First-principles data

[optB88-vdW//rev-vdW-DF2] HiPr-amd adsorbed on Al/Co-terminated CoAl(110), HiPr-amd: N,N'-diisopropylacetamidine (remark: the same calculation in rev-vdW-DF2 missed its lab check; the program warned about an electronic state): adsorption energy, with more negative values meaning stronger binding = -1.66 eV, formation energy relative to CH₄(g), NH₃(g) and H₂(g) = 4.97 eV
[rev-vdW-DF2] HfCl₄ adsorbed at the bare (110) facet of RuO₂, molecularly adsorbed at 0.85 per nm² (remark: the same calculation in r2SCAN+rVV10 missed its lab check; partly dissociated, with a bond stretched by over 18%): E_ad (negative values indicate attraction to the surface) = -3.06 eV
[RPBE-D3//r2SCAN+rVV10] B2H6 adsorbed on hydroxylated monoclinic HfO2(-111), with 2.3 terminal OH and 2.3 bridging OH per nm², coverage 0.76 per nm², intact (remark: not checked against measurements; at best metastable, as a reacted form is lower in r2SCAN+rVV10): E_ad (negative values indicate attraction to the surface) = -0.47 eV
[rev-vdW-DF2//r2SCAN+rVV10] AsH2(tBu) adsorbed on α-cristobalite SiO2(101) with 4.9 single silanols per nm², coverage 0.61 per nm², intact (remark: the same calculation in r2SCAN+rVV10 missed its lab check): E_ad (negative values indicate attraction to the surface) = -0.48 eV